Calculated properties

With PBE, we obtain for Zn2SO [No. 156] (remark: doubtful: it includes the strain energy of another functional's geometry) a ΔH_mix relative to ZnO (P63mc) and ZnS (P63mc) of 133.3 meV atom⁻¹.